Computed values

According to SOGGA11, PdNi5CoSb (space group I212121) has a net spin moment of 0.50 μ_B/atom. According to DFT-LDA, a (001)-oriented cadmium diarsenide surface (space group P41212) (t_film = 15.4 Å) has an electron affinity χ of 3.85 eV. At the HSE06 hybrid DFT level, the (100) surface of AcZnAsO (space group P4/nmm) (8.3 Å film) shows an electron affinity χ of 2.21 eV. According to r2SCAN meta-GGA, CsKMgPb (space group P21/m) has a formation enthalpy of -0.24 eV per atom. According to DFT (PBEsol), a (010)-oriented Zn2Cs2STe2 surface (space group C2/m) (t_film = 11.0 Å) has an electron affinity χ of 2.47 eV. At the AM05 level, the point defect V_Se^0 (next to 1 Ti and 2 Zr) in a sheet of Ti2ZrSe6 (simulation box of 27 atoms) shows a work function Φ of 5.02 eV. At the r2SCAN meta-GGA level, Al6Ge5 (space group R-3c) shows an a-axis lattice constant of 11.46 Å and a unit cell dimension c of 11.68 Å. Experimentally, undoped SiO2 (amorphous, fused silica) has a band gap of 9.0 eV (298 K). At the DD-RSH-CAM level, N substituting for O (site 2 of 8) in SiO2 (space group C2/m) (1 in 24) (remark: doubtful) shows a theoretical widest gap in the density of states around EF of 7.666 eV. At the PET-OMat-S (machine-learned potential) level, Co2RhIr (space group I-4m2) shows a bulk modulus K of 139 GPa. At the r2SCAN meta-GGA level, PbCoRuO6 (space group P312) shows an a-axis lattice constant of 5.038 Å and a unit cell dimension c of 4.911 Å. At the r2SCAN meta-GGA level, the point defect V_N^0 in Sr4NaB3N6 (space group Im-3m) (simulation box of 28 atoms) shows an average outward displacement of the defect's nearest neighbors of -0.111 Å and a greatest distance moved by any host atom of 0.115 Å. According to r2SCAN meta-GGA, a neutral B interstitial in Sr3Ta4O12 (space group Im-3) (38-atom cell) has an electronic DOS in a window of about ±0.4 eV centered on the Fermi energy of 0.154 states/eV per atom.